Crystal & System & Theory & Remark & Core-level Ru 3d5/2 binding energy (from the Fermi level, calibrated to one measured line) [eV] & Core-level Ru 3d5/2 binding-energy shift (relative to the substrate's own line) [eV] & Initial-state part of the Ru 3d5/2 shift (relative to the substrate's own line) [eV] & Final-state (screening) part of the Ru 3d5/2 shift (relative to the substrate's own line) [eV] \\
\hline
adsorbate-free Ru(0001) & surface Ru atom (bonded to H and 9 Ru, and to C of the adsorbate; level with the adsorbate-free surface's top heavy atom; one of 2 alike) beside reacted HfCp2Cl2 (split into C10H10ClHf (on Ru) and Cl (on Ru)), θ = 0.99 nm⁻² & r2SCAN ΔSCF on r2SCAN+rVV10 geometries & its lab check passed, but had no case like this; other products may be lower & 279.75 & -0.25 & -0.24 & -0.01 \\